r2SCAN meta-GGA run on Ir2Al8Ge (space group C2/m), tin on the aluminum site (15-fold site), x_Sn = 6.25% finished: density of states within about 0.4 eV of the Fermi level = 0.206 states/eV per atom